Simulation summary

| formula | system | method | remark | quadrupole coupling C_Q of ¹⁷O [MHz] | field-gradient asymmetry η |
|---|---|---|---|---|---|
| amorphous form of InGaZnO4 | O atom (bonded to 2 Ga and 1 Zn at 1.83 to 1.96 Å), defect-free, melt-quenched sample 8 | r2SCAN | such values missed their lab check; a learned potential made the glass | 4.55 | 0.49 |